DFT results

r2SCAN+rVV10 gives barium incorporated on the molybdenum sublattice (Ba_Mo) in α-MoTe2 (remark: the spin is unsure) a number of unpaired spins in charge state +1 of 1, a number of unpaired spins in charge state -1 of 1, a Ba site-projected magnetic moment inside the PAW augmentation sphere, defect charge +1 of 0.01 μ_B and a Ba site-projected magnetic moment inside the PAW augmentation sphere, defect charge -1 of 0.01 μ_B.